DFT results

Sc3In (Pm-3m), dilute Sn solute by r²SCAN (remark: it replaces In; with a chemical potential of -1.46 eV for the replaced atom) => dissolution energy from the elemental solute -2.02 eV
Cu3 Sn1 (P63/mmc, No. 194), isolated Ga solute atom by r²SCAN (remark: it replaces Sn; with a chemical potential of 0.0 eV for the replaced atom) => dissolution energy from the elemental solute -0.36 eV
Er1 Mn1 Ni4 (F-43m, No. 216), isolated Cr solute atom by r²SCAN (remark: it replaces Mn; with a chemical potential of -0.41 eV for the replaced atom) => dissolution energy from the elemental solute 0.33 eV
C4 Hf5 N1 (Immm, No. 71), isolated Si solute atom by r²SCAN (remark: it replaces C; with a chemical potential of -1.92 eV for the replaced atom) => dissolution energy from the elemental solute 1.77 eV
C11b molybdenum disilicide, isolated Sn solute atom by r²SCAN (remark: it replaces Si; with a chemical potential of -0.55 eV for the replaced atom) => dissolution energy from the elemental solute 1.56 eV
As2 Co2 Eu1 (I4/mmm, No. 139), isolated Mn solute atom by r²SCAN (remark: it replaces Co; with a chemical potential of -0.12 eV for the replaced atom) => dissolution energy from the elemental solute -0.17 eV
alpha-tungsten monoboride, isolated Ir solute atom by r²SCAN (remark: it replaces W; with a chemical potential of -0.41 eV for the replaced atom) => dissolution energy from the elemental solute 1.18 eV
Ni3 Sn4 (C2/m, No. 12), isolated Sc solute atom by r²SCAN (remark: it replaces Sn; with a chemical potential of 0.0 eV for the replaced atom) => dissolution energy from the elemental solute -1.08 eV
FeAl (P4/mmm), dilute Sc solute by r²SCAN (remark: it replaces Fe; with a chemical potential of -0.19 eV for the replaced atom) => dissolution energy from the elemental solute 0.36 eV
Sr2RhO4 (distrontium rhodate) (I41/acd, No. 142), isolated Si solute atom by r²SCAN (remark: it replaces Rh; with a chemical potential of -1.2 eV for the replaced atom) => dissolution energy from the elemental solute -6.84 eV
MnP-type nickel germanide, dilute substitutional B impurity at the Ge site by r²SCAN (remark: with a chemical potential of -0.23 eV for the replaced atom) => dissolution energy from the elemental solute 0.95 eV
Ni1 Sn3 Sr1 (I4mm, No. 107), isolated Mn solute atom by r²SCAN (remark: it replaces Ni; with a chemical potential of -0.42 eV for the replaced atom) => dissolution energy from the elemental solute 0.42 eV
perovskite SrIrO3 (Pnma, No. 62), isolated Sc solute atom by r²SCAN (remark: it replaces Ir; with a chemical potential of 0.0 eV for the replaced atom) => dissolution energy from the elemental solute -8.55 eV
L12 Fe3Ga (Pm-3m, No. 221), isolated Ir solute atom by r²SCAN (remark: it replaces Fe; with a chemical potential of -0.14 eV for the replaced atom) => dissolution energy from the elemental solute -0.53 eV
Nb4AlC3 MAX phase, isolated Si solute atom by r²SCAN (remark: it replaces Al; with a chemical potential of -0.49 eV for the replaced atom) => dissolution energy from the elemental solute 0.04 eV
Ni2Ge (Pnma), dilute Ga solute by r²SCAN (remark: it replaces Ge; with a chemical potential of -0.4 eV for the replaced atom) => dissolution energy from the elemental solute -0.73 eV
Ca1 In1 Pd1 (Pnma, No. 62), isolated La solute atom by r²SCAN (remark: it replaces Ca; with a chemical potential of -1.05 eV for the replaced atom) => dissolution energy from the elemental solute -1.40 eV
MoTe2 (molybdenum ditelluride) (P21/m, No. 11), isolated La solute atom by r2SCAN+rVV10 (remark: it replaces Mo; with a chemical potential of -0.87 eV for the replaced atom) => dissolution energy from the elemental solute -1.50 eV
Ti5Si3 (pentatitanium trisilicide) (P63/mcm, No. 193), isolated Ga solute atom by r²SCAN (remark: it replaces Si; with a chemical potential of -2.13 eV for the replaced atom) => dissolution energy from the elemental solute -1.31 eV
La6 Pd13 Zn4 (Im-3m, No. 229), isolated Pt solute atom by r²SCAN (remark: it replaces Pd; with a chemical potential of -0.99 eV for the replaced atom) => dissolution energy from the elemental solute -2.04 eV
L10 NiCu (P4/mmm), dilute Sn solute by r²SCAN (remark: it replaces Cu; with a chemical potential of 0.0 eV for the replaced atom) => dissolution energy from the elemental solute -0.42 eV
Ti3P-type Nb3Si (P42/n, No. 86), isolated P solute atom by r²SCAN (remark: it replaces Si; with a chemical potential of -1.97 eV for the replaced atom) => dissolution energy from the elemental solute -3.04 eV
C6 Hf5 Ta1 (C2/m, No. 12), isolated S solute atom by r²SCAN (remark: it replaces C; with a chemical potential of -1.38 eV for the replaced atom) => dissolution energy from the elemental solute -1.48 eV
Co1 Mn1 P1 (Pnma, No. 62), isolated In solute atom by r²SCAN (remark: it replaces P; with a chemical potential of -1.55 eV for the replaced atom) => dissolution energy from the elemental solute 2.19 eV
Hf3 N1 Zn3 (Fd-3m, No. 227), isolated Al solute atom by r²SCAN (remark: it replaces Zn; with a chemical potential of -0.34 eV for the replaced atom) => dissolution energy from the elemental solute -0.69 eV
Ni1 P1 Rh1 (P4/nmm, No. 129), isolated Mn solute atom by r²SCAN (remark: it replaces Rh; with a chemical potential of -1.05 eV for the replaced atom) => dissolution energy from the elemental solute -0.28 eV
cubic tantalum nitride, dilute substitutional O impurity at the N site by r²SCAN (remark: with a chemical potential of -1.9 eV for the replaced atom) => dissolution energy from the elemental solute -3.41 eV
Co2B (I4/mcm), dilute Pd solute by r²SCAN (remark: it replaces Co; with a chemical potential of 0.0 eV for the replaced atom) => dissolution energy from the elemental solute 0.99 eV
La1 Rh3 Si2 (Imma, No. 74), dilute substitutional B impurity at the Si site by r²SCAN (remark: with a chemical potential of -2.19 eV for the replaced atom) => dissolution energy from the elemental solute -0.49 eV
tetragonal perovskite SRO (I4/mcm, No. 140), isolated Sc solute atom by r²SCAN (remark: it replaces Ru; with a chemical potential of -1.12 eV for the replaced atom) => dissolution energy from the elemental solute -8.43 eV
CaIrZn3 (P4/nmm), dilute Fe solute by r²SCAN (remark: it replaces Zn; with a chemical potential of -0.19 eV for the replaced atom) => dissolution energy from the elemental solute 0.92 eV
rock-salt TiC (Fm-3m), dilute Au solute by r²SCAN (remark: it replaces C; with a chemical potential of -0.93 eV for the replaced atom) => dissolution energy from the elemental solute 3.77 eV